{"compound": "Si monovacancy in the vicinity of the Si0.75Ge0.25(110)/SiO2 interface with Si0.75Ge0.25 biaxially strained to the Si lattice parameter", "system": "in the Si0.75Ge0.25, 8.5 Å away from interface 2, site bonded to 1 germanium and 3 silicon atoms", "method": "HISS", "remark": "one site in one model; a nearby site is lower; a lower state of another sort isn't counted; the same calculation in HSE06 missed its lab check", "effective correlation energy U (negative for negative-U behavior), charge state 0 [eV]": 0.66, "effective correlation energy U (negative for negative-U behavior), charge state -1 [eV]": 0.50}
{"compound": "interstitial H near the interface of SiO2 on Si(001)", "system": "0.6 Å into the amorphous SiO2 from interface 1, bonded to 2 Si at charge +1, bonded to 1 Si at charge -1", "method": "hybrid DFT (HSE06)", "remark": "one site in one model; its rebonding leaves an atom further out short of a bond; its depth differs with its charge; this method missed its lab check", "effective correlation energy U (negative for negative-U behavior), charge state 0 [eV]": -0.13}
{"compound": "an Al vacancy near the interface of Al2O3 on Al0.25Ga0.75N(0001)", "system": "4.1 Å into the Al0.25Ga0.75N from interface 2, the N face, (000-1), of Al0.25Ga0.75N against Al2O3, at a site bonded to 4 N", "method": "HISS", "remark": "one site in one model; the defect moves or rebonds away from this site; not converged with the cell's size; the same calculation in HSE06 missed its lab check", "effective correlation energy U (negative for negative-U behavior), charge state +3 [eV]": 0.56}
{"compound": "interstitial H near the interface of amorphous SiO2 on β-Ga2O3(-201)", "system": "1.5 Å into the amorphous SiO2 from interface 2, bonded to 1 O at charge +1, bonded to 1 Ga at charge -1", "method": "DFT (r2SCAN)", "remark": "one site in one model; the H stays a proton, with its electrons on the stack's own atoms; the same calculation in HSE06 missed its lab check", "effective correlation energy U (negative for negative-U behavior), charge state 0 [eV]": -1.63}
{"compound": "H_i near the m-ZrO2(001)/a-SiO2 interface", "system": "6.8 Å deep in the amorphous SiO2 measured from interface #2, number of bonds: 1 to O for charge +1 e, 1 to Si for charge -1 e", "method": "hybrid DFT (HSE06)", "remark": "one site in one model; its depth differs with its charge; this method missed its lab check", "effective correlation energy U (negative for negative-U behavior), charge state 0 [eV]": -1.24}
{"compound": "interstitial Ga near the interface of amorphous HfO2 on amorphous In3GaZn2O8", "system": "0.0 Å into the amorphous In3GaZn2O8 from interface 2, bonded to 4 O at charge +3, bonded to 1 Ga + 3 O at charge +1", "method": "DFT (r2SCAN)", "remark": "one site in one model; includes a wider rearrangement of the stack; not converged with the cell's size; the same calculation in HSE06 missed its lab check", "effective correlation energy U (negative for negative-U behavior), charge state +2 [eV]": -1.81}
{"compound": "vacant N site near the boundary between Si3N4 and GaN(1-100)", "system": "interface 2, depth 3.5 Å into a-Si3N4, 3 silicon neighbors", "method": "hybrid DFT (HSE06)", "remark": "one site in one model; the defect moves or rebonds away from this site; this method missed its lab check", "effective correlation energy U (negative for negative-U behavior), charge state 0 [eV]": -0.78}
{"compound": "N_O near the a-HfO2/a-InGa3Zn2O8 interface", "system": "a-InGa3Zn2O8 side, 1.5 Å from interface 1, local coordination 2 Ga + 1 Hf", "method": "HISS", "remark": "one site in one model; a nearby site is lower; a lower state of another sort isn't counted; includes a wider rearrangement of the stack; not converged with the cell's size; an unsure charge correction; the same calculation in HSE06 missed its lab check", "effective correlation energy U (negative for negative-U behavior), charge state +2 [eV]": 0.47}
{"compound": "interstitial O in amorphous In-Zn oxide (In:Zn = 1:3)", "system": "at a site where it rests at charge 0 as a peroxide ion, with O bonded to Zn at 2.01 Å, Zn at 2.09 Å, In at 2.21 Å, and O bonded to Zn at 1.97 Å, In at 2.15 Å", "method": "DFT (r2SCAN)", "remark": "a learned potential made the glass; not checked against measurements, and a related check on crystals missed; a single hole may be bound too weakly; one site in one model", "effective two-electron correlation energy (U_eff) [eV]": -0.42}
{"compound": "interstitial O near the interface of SiO2 on 4H-SiC(11-20)", "system": "1.7 Å into the 4H-SiC from interface 2, bonded to 3 Si at charge +2, bonded to 1 C + 1 Si at charge -2", "method": "HISS", "remark": "one site in one model; includes a wider rearrangement of the stack; the defect moves or rebonds away from this site; not converged with the cell's size; the same calculation in HSE06 missed its lab check", "effective correlation energy U (negative for negative-U behavior), charge state +1 [eV]": -1.15}
{"compound": "interstitial H near the interface of orthorhombic Hf0.5Zr0.5O2(100) on amorphous Al2O3", "system": "2.1 Å into the amorphous Al2O3 from interface 2, bonded to 1 O at charge +1, bonded to 1 Al at charge -1", "method": "TASK", "remark": "one site in one model; the same calculation in HSE06 missed its lab check", "effective correlation energy U (negative for negative-U behavior), charge state 0 [eV]": -4.05}
{"compound": "interstitial O2 molecule in amorphous In-Ga-Zn oxide (In:Ga:Zn = 2:1:1)", "system": "adjacent to a void, where the 0 charge state is a spin-triplet O2 molecule with one O coordinated to In at 2.56 Å and the other to no cation", "method": "hybrid DFT (HSE06)", "remark": "a learned potential made the glass; not checked against measurements, and a related check on crystals missed; one site in one model", "effective two-electron correlation energy (U_eff) [eV]": 0.29}
{"compound": "interstitial N near the interface of SiO2 on Si3N4", "system": "1.1 Å into the amorphous SiO2 from interface 2, bonded to 1 N + 1 Si at charge +1, bonded to 3 Si at charge -3", "method": "DFT (r2SCAN)", "remark": "one site in one model; includes a wider rearrangement of the stack; the defect moves or rebonds away from this site; not converged with the cell's size; an unsure charge correction; the same calculation in HSE06 missed its lab check", "effective correlation energy U (negative for negative-U behavior), charge state -2 [eV]": -0.79}
{"compound": "Cu_i near the a-Al2O3/a-InGaZnO4 interface", "system": "d = 1.2 Å from interface 1 into a-InGaZnO4, bonding: 4 O (q = +3), 3 O (q = +1)", "method": "hybrid DFT (HSE06)", "remark": "one site in one model; not converged with the cell's size", "effective correlation energy U (negative for negative-U behavior), charge state +2 [eV]": 2.10}
{"compound": "amorphous In-Zn-O (In:Zn = 1:2) containing one interstitial O2 molecule", "system": "averaged over void-adjacent sites", "method": "DD-PBE0", "remark": "a learned potential made the glass; not checked against measurements, and a related check on crystals missed", "effective two-electron correlation energy (U_eff) [eV]": 0.52}
{"compound": "extra oxygen atom in an interstitial position near the boundary between HfO2 (amorphous) and MoS2 (monolayer)", "system": "z = 3.7 Å into a-HfO2 (z = 0 at interface 2), bonding neighbors: q = +1, 1 Hf + 1 O, and q = -2, 3 Hf", "method": "TASK", "remark": "one site in one model; the defect moves or rebonds away from this site; not converged with the cell's size; its depth differs with its charge; the same calculation in HSE06 missed its lab check", "effective correlation energy U (negative for negative-U behavior), charge state 0 [eV]": 2.21, "effective correlation energy U (negative for negative-U behavior), charge state -1 [eV]": -1.05}